Relaxed structures from a DFT study of N on Ga's site in GaN (P63mc)

They can include metastable forms, forms that only their symmetry keeps from distorting, and reference structures, such as a clean host or a free molecule. Many lattices were held, and may come from another functional. Learned potentials proposed many of the starting structures, and made any amorphous part.

A supercell with the defect (35 Ga and 37 N atoms, charge +3, net moment 1 μB), relaxed in r2SCAN:
72
Lattice="-7.9599 2.7574 5.1846 7.9599 -2.7574 5.1846 4.7759 8.2721 5.1846" pbc="T T T"
N -0.006 1.828 1.965
Ga -1.576 0.887 2.596
Ga 1.592 0.938 2.59
N 1.595 0.934 4.525
N 3.142 3.655 4.546
N 6.376 -1.846 4.553
N -1.575 0.854 4.579
N 4.777 0.913 4.55
N -3.184 3.657 4.555
N -0.032 3.674 4.562
Ga 4.757 4.507 5.131
Ga 3.088 7.373 5.134
Ga 4.776 -0.914 5.195
Ga -3.13 1.824 5.191
Ga 0.002 1.832 5.18
Ga 3.185 1.812 5.197
Ga 6.361 1.823 5.203
Ga -1.614 4.611 5.194
Ga 1.554 4.573 5.218
N 4.809 -0.924 7.147
N -3.13 1.78 7.142
N -0.007 1.84 7.135
N 3.203 1.863 7.145
N -4.749 4.596 7.125
N 4.777 4.627 7.067
N 7.975 4.589 7.143
N -1.634 4.663 7.147
N 3.195 7.329 7.071
N -0.009 7.362 7.144
N 6.397 7.357 7.101
N 6.354 1.857 7.152
N 1.575 4.591 7.157
Ga 4.791 6.445 7.72
Ga -1.529 0.915 7.828
Ga 4.778 0.918 7.787
Ga 7.907 0.9 7.798
Ga 1.599 0.986 7.78
Ga 9.45 3.58 7.82
Ga -3.168 3.659 7.791
Ga -0.031 3.7 7.785
Ga 3.187 3.702 7.77
Ga 6.342 3.69 7.782
Ga -4.896 6.378 7.817
Ga 1.599 6.425 7.776
Ga 7.996 6.419 7.785
Ga -1.564 6.477 7.831
Ga 0.05 9.18 7.782
N -3.48 9.02 9.215
N 1.588 0.948 9.723
N 9.496 3.65 9.735
N -0.017 3.67 9.73
N 3.194 3.708 9.745
N -1.582 6.436 9.743
N 7.977 6.432 9.719
N 4.816 6.458 9.676
N 0.018 9.171 9.724
N 6.313 3.71 9.768
N 1.613 6.432 9.75
Ga 6.391 7.37 10.31
Ga -0.009 1.847 10.394
Ga 3.222 1.871 10.359
Ga 1.567 4.581 10.36
Ga 7.921 4.61 10.378
Ga 4.744 4.678 10.352
Ga 0.015 7.342 10.384
Ga 3.236 7.284 10.351
Ga -1.365 10.242 10.402
N 6.593 7.493 12.231
N 1.549 4.559 12.315
N 4.616 4.943 12.46
N 3.408 7.042 12.459
N 4.241 6.123 13.115

A supercell with the defect (35 Ga and 37 N atoms, charge +3, net moment 1 μB), relaxed in HSE06:
72
Lattice="-7.9599 2.7574 5.1846 7.9599 -2.7574 5.1846 4.7759 8.2721 5.1846" pbc="T T T"
N -0.003 1.827 1.966
Ga -1.573 0.888 2.592
Ga 1.594 0.942 2.595
N 1.596 0.934 4.528
N 3.138 3.651 4.546
N 6.378 -1.847 4.553
N -1.571 0.852 4.579
N 4.777 0.914 4.551
N -3.184 3.659 4.558
N -0.034 3.672 4.563
Ga 4.752 4.495 5.128
Ga 3.073 7.376 5.13
Ga 4.778 -0.912 5.197
Ga -3.119 1.824 5.191
Ga 0.004 1.83 5.182
Ga 3.184 1.812 5.199
Ga 6.362 1.822 5.203
Ga -1.614 4.612 5.193
Ga 1.551 4.571 5.217
N 4.812 -0.924 7.149
N -3.128 1.783 7.143
N -0.004 1.837 7.139
N 3.204 1.865 7.148
N -4.75 4.599 7.126
N 4.777 4.628 7.063
N 7.974 4.589 7.144
N -1.631 4.662 7.148
N 3.196 7.329 7.066
N -0.01 7.364 7.147
N 6.404 7.36 7.11
N 6.354 1.856 7.152
N 1.575 4.592 7.156
Ga 4.792 6.445 7.715
Ga -1.528 0.925 7.831
Ga 4.779 0.919 7.787
Ga 7.904 0.898 7.798
Ga 1.603 0.991 7.783
Ga 9.442 3.575 7.82
Ga -3.169 3.664 7.791
Ga -0.028 3.699 7.785
Ga 3.187 3.703 7.767
Ga 6.341 3.689 7.779
Ga -4.902 6.378 7.817
Ga 1.6 6.424 7.774
Ga 8.003 6.416 7.79
Ga -1.555 6.471 7.833
Ga 0.059 9.179 7.785
N -3.521 8.997 9.19
N 1.594 0.949 9.726
N 9.488 3.648 9.735
N -0.016 3.669 9.731
N 3.193 3.712 9.743
N -1.583 6.438 9.741
N 1.611 6.433 9.749
N 7.98 6.431 9.721
N 4.816 6.459 9.672
N 0.023 9.175 9.727
N 6.31 3.711 9.768
Ga 4.742 4.681 10.344
Ga 3.236 7.282 10.343
Ga 6.394 7.37 10.299
Ga -0.006 1.847 10.396
Ga 3.227 1.881 10.36
Ga 1.566 4.583 10.362
Ga 7.916 4.609 10.378
Ga 0.015 7.343 10.386
Ga -1.319 10.268 10.429
N 6.608 7.5 12.225
N 1.543 4.557 12.318
N 4.602 4.945 12.454
N 3.4 7.03 12.454
N 4.214 6.109 13.108

A supercell with the defect (35 Ga and 37 N atoms, charge +3, net moment 1 μB), relaxed in PBEsol:
72
Lattice="-7.9599 2.7574 5.1846 7.9599 -2.7574 5.1846 4.7759 8.2721 5.1846" pbc="T T T"
N -0.007 1.828 1.964
Ga -1.576 0.883 2.597
Ga 1.592 0.936 2.591
N 1.595 0.935 4.525
N 4.777 0.913 4.55
N 3.141 3.654 4.547
N 6.377 -1.846 4.553
N -1.575 0.854 4.579
N -3.183 3.658 4.554
N -0.032 3.674 4.562
Ga 4.756 4.511 5.129
Ga 3.09 7.371 5.131
Ga 4.776 -0.915 5.194
Ga -3.131 1.824 5.191
Ga 0.002 1.832 5.181
Ga 3.185 1.811 5.197
Ga 6.361 1.824 5.201
Ga -1.614 4.611 5.194
Ga 1.554 4.573 5.218
N 4.813 -0.922 7.144
N -3.129 1.78 7.141
N -0.004 1.838 7.135
N 3.208 1.867 7.144
N -4.75 4.594 7.124
N 4.776 4.626 7.067
N 7.973 4.59 7.142
N -1.632 4.662 7.147
N 3.195 7.328 7.07
N -0.009 7.365 7.143
N 6.397 7.357 7.101
N 6.356 1.857 7.151
N 1.575 4.592 7.157
Ga 4.791 6.445 7.723
Ga -1.527 0.914 7.827
Ga 4.779 0.918 7.786
Ga 7.906 0.899 7.8
Ga 1.603 0.97 7.773
Ga 9.446 3.58 7.821
Ga -3.167 3.659 7.79
Ga -0.029 3.699 7.785
Ga 3.186 3.704 7.772
Ga 6.341 3.691 7.782
Ga -4.897 6.375 7.818
Ga 1.599 6.427 7.776
Ga 7.996 6.42 7.785
Ga -1.562 6.477 7.83
Ga 0.037 9.189 7.776
N -3.489 9.015 9.221
N 1.589 0.949 9.72
N 9.494 3.649 9.735
N -0.017 3.67 9.73
N 3.194 3.709 9.746
N -1.582 6.437 9.742
N 7.978 6.432 9.717
N 4.819 6.46 9.678
N 0.019 9.172 9.721
N 6.313 3.71 9.768
N 1.613 6.433 9.751
Ga 6.396 7.373 10.326
Ga -0.008 1.847 10.392
Ga 3.222 1.871 10.358
Ga 1.567 4.582 10.36
Ga 7.92 4.611 10.378
Ga 4.744 4.68 10.356
Ga 0.015 7.343 10.382
Ga 3.237 7.283 10.355
Ga -1.363 10.243 10.402
N 6.595 7.493 12.23
N 1.548 4.559 12.314
N 4.611 4.945 12.462
N 3.407 7.039 12.461
N 4.239 6.123 13.113

A supercell with the defect (35 Ga and 37 N atoms, charge +3, net moment 1 μB), relaxed in RPBE:
72
Lattice="-7.9599 2.7574 5.1846 7.9599 -2.7574 5.1846 4.7759 8.2721 5.1846" pbc="T T T"
N -0.009 1.83 1.965
Ga -1.58 0.885 2.599
Ga 1.59 0.928 2.58
N 1.593 0.934 4.519
N 4.776 0.913 4.549
N 3.149 3.661 4.547
N 6.373 -1.845 4.554
N -1.582 0.855 4.582
N -3.186 3.654 4.552
N -0.03 3.678 4.562
Ga 4.763 4.519 5.137
Ga 3.102 7.373 5.139
Ga 4.772 -0.916 5.192
Ga -3.148 1.821 5.189
Ga -0.002 1.833 5.177
Ga 3.184 1.813 5.194
Ga 6.36 1.824 5.202
Ga -1.617 4.609 5.194
Ga 1.558 4.575 5.221
N 4.807 -0.925 7.144
N -3.132 1.776 7.14
N -0.011 1.841 7.13
N 3.202 1.863 7.143
N -4.749 4.593 7.123
N 4.778 4.626 7.073
N 7.979 4.589 7.143
N -1.637 4.666 7.146
N 3.196 7.328 7.076
N -0.009 7.362 7.141
N 6.384 7.351 7.08
N 6.356 1.857 7.153
N 1.576 4.591 7.161
Ga 4.789 6.444 7.729
Ga -1.529 0.908 7.826
Ga 4.777 0.916 7.785
Ga 7.909 0.901 7.799
Ga 1.593 0.976 7.773
Ga 9.457 3.584 7.821
Ga -3.168 3.654 7.789
Ga -0.035 3.701 7.782
Ga 3.187 3.701 7.776
Ga 6.344 3.69 7.786
Ga -4.89 6.375 7.817
Ga 1.598 6.427 7.779
Ga 7.986 6.424 7.775
Ga -1.569 6.482 7.83
Ga 0.035 9.183 7.777
N -3.417 9.055 9.243
N 1.578 0.942 9.718
N -0.018 3.671 9.729
N 9.507 3.652 9.736
N -1.581 6.435 9.745
N 7.973 6.433 9.713
N 4.816 6.457 9.683
N 0.005 9.167 9.719
N 3.196 3.701 9.751
N 6.316 3.708 9.77
N 1.616 6.433 9.755
Ga 6.39 7.372 10.323
Ga -0.011 1.849 10.392
Ga 3.213 1.856 10.356
Ga 1.568 4.58 10.357
Ga 7.925 4.611 10.376
Ga 4.746 4.674 10.36
Ga 0.015 7.341 10.383
Ga 3.237 7.287 10.359
Ga -1.435 10.204 10.359
N 6.573 7.482 12.237
N 1.558 4.563 12.313
N 4.639 4.959 12.476
N 3.437 7.053 12.475
N 4.28 6.144 13.122
